Computed values

crystal, symmetry, case, method, remark, result
Sr2Ge, "Fm-3m, cubic", -, DFT-PBEsol, -, Hill-averaged Poisson ratio 0.252; longitudinal sound speed in the polycrystalline material 3.743 km/s; transverse sound velocity vt of the polycrystalline aggregate 2.155 km/s; Debye temperature ΘD from the average sound velocity 215.3 K
InAl5P6, "C222, orthorhombic", -, r2SCAN+SOC, -, calculated bandgap energy 1.93 eV
MgSnO3, P21/m, on the lattice of MgGeO3, GW (G0W0 from r2SCAN), -, calculated Eg (direct) 3.876 eV
Si2Ge3C, Imm2, +0.75% shear strain between [010] and [100], DFT-HSE06, doubtful, calculated Eg (direct) 0.640 eV
Na2Li2SnO4, "C2/m, monoclinic", -, DFT-PBEsol, -, softest optical mode frequency at q = 0 (negative if unstable) 150.2 cm⁻¹; mean clamped-ion dielectric constant 3.214; isotropically averaged refractive index n(λ → ∞) 1.793
Sn3Se4Te2, "P-3m1, trigonal", -, rVV10, -, softest optical mode frequency at q = 0 (negative if unstable) 19.91 cm⁻¹
MgAu3In2, "P-3m1, trigonal", -, r2SCAN+SOC, -, N(E) within ~0.2 eV of EF 0.294 states/eV per atom
MgSO4, I-4, "+1% uniaxial strain along [001], other dimensions held", DFT-HSE06, -, mean nearest-neighbour distance 1.536 Å; shortest O–X distance (X in the first shell) 1.458 Å; maximum first-shell bond length around oxygen 1.458 Å
HfZr5Ga3O3, Cm, -, MACE-MPA-0 (machine-learned potential), doubtful: it relaxed to a cell whose proportions differ from the given one's by over 8%, ΔEf -1.43 eV/atom
InGa2BSb4, Pm, -, DFT-r2SCAN, -, softest optical mode frequency at q = 0 (negative if unstable) 34.94 cm⁻¹
BiMoN3, Cmcm, -, AM05, doubtful: the gap is so narrow that the bands may be crossed or inverted, calculated bandgap energy 0.09 eV
Cd4ZnSTe4, "R3m, rhombohedral", (11-20) in-plane biaxial strain of -1%, DFT-r2SCAN, -, cell volume per atom 31.5 Å³/atom